Calculated properties

According to PET-MAD-S 1.6 (machine-learned potential), Ge9Si (R3m) has a volume of 22.6 Å³/atom.
At the SevenNet-l3i5 (machine-learned potential) level, Au10CdSn (C2, no. 5) (+1.5% isotropic strain within the (001) plane) shows a volume of 18.9 Å³/atom.